1. rhombohedral Co6PtAl (R-3m, #166): r2SCAN ΔEf -0.15 eV per atom
2. tetragonal Mn4SiO10 (P42/mnm, #136): r2SCAN+U ΔEf -2.06 eV per atom
3. tetragonal NbGe6 (I4/mmm, #139): r2SCAN ΔEf 0.23 eV per atom
4. K2ZnSb2Te5 (Pnma): HSEsol ΔEf -0.58 eV per atom
5. trigonal Cd13Br24 (P-3, #147): r2SCAN+rVV10 ΔEf -0.90 eV per atom
6. Co2O3 (Pbcn): r2SCAN ΔEf -1.28 eV per atom
7. triclinic CsBiMoSe5 (P1, #1): r2SCAN ΔEf -0.70 eV per atom
8. trigonal Ta2O5 (P-3c1, #165): r2SCAN+rVV10 ΔEf -3.01 eV per atom [experiment: Ta2O5 (phase not stated): formation enthalpy = -2091.6 kJ/mol (298 K)]